Formula & Space group & Method & Result \\
\hline
Lu$_3$SeS$_2$ & P$\bar{3}$m1 & PBEsol & in-plane ρλ product 12.03 10⁻¹⁶ Ω m²; (ρλ)_c 13.55 10⁻¹⁶ Ω m²; ν (Hill average) 0.314; polycrystalline longitudinal sound velocity 4.154 km s⁻¹; S-wave velocity of the polycrystalline material 2.164 km s⁻¹; Debye temperature Θ$_D$ from the average sound velocity 267.5 K \\
Be2Ti & P6/mmm & PBEsol & in-plane ρλ product 10.00 10⁻¹⁶ Ω m²; (ρλ)_c 7.257 10⁻¹⁶ Ω m² \\